compound, symmetry, method, remark, energy relative to the P4mm order with 54% unlike pairs [meV/atom]
TaNbSe, I4mm, r2SCAN+D3(BJ)+SOC, doubtful: it includes the strain energy of another functional's geometry, -19.46